DFT results

* interstitial Be in amorphous W64B20N16, initially placed in the largest voids and relaxed, averaged over sites: r2SCAN (remark: this method missed its lab check; a learned potential made the glass; single hops understate the barrier to diffusion) lowest single-hop migration barrier 0.79 eV, solution energy at the saddle point of the lowest-barrier hop, relative to bulk Be 0.50 eV
* 2H-AlN, Ge–vacancy complex (Ge(Al)–V(N)), charge +1, spin 1/2, about Cs symmetry, nucleus: Ge with 3 N at 1.93 Å, part of the defect and with the most spin: HSE06 (remark: the isotropic part lacks core polarization) smallest-magnitude principal value of the ⁷³Ge hyperfine tensor -404 MHz, ⁷³Ge principal hyperfine coupling constant of intermediate magnitude -405 MHz, principal component of A(⁷³Ge) with the largest absolute value -433 MHz